Bi3CuHf2 [P-4m2, tetragonal] by GGA-PBEsol => density of states within about 0.4 eV of the Fermi level 0.580 states/eV per atom
AgCaCuY [F-43m, cubic] by r2SCAN+SOC => density of states within about 0.4 eV of the Fermi level 0.670 states/eV per atom
In3La5O [Fmmm, orthorhombic], Zn_In center (9-fold site), 1 out of 12 by r²SCAN (remark: doubtful: the average over energy may be far from the value at the Fermi level itself, and can even change the other way) => density of states within about 0.4 eV of the Fermi level 0.843 states/eV per atom
NbO4Ti [Pmma, orthorhombic], V_Nb^0 center, 24-site supercell by optB88-vdW => density of states within about 0.4 eV of the Fermi level 0.182 states/eV per atom, spin polarisation near the Fermi level -71.92 %, net spin moment of the cell 1 μB, largest spin moment on one atom 0.401 μB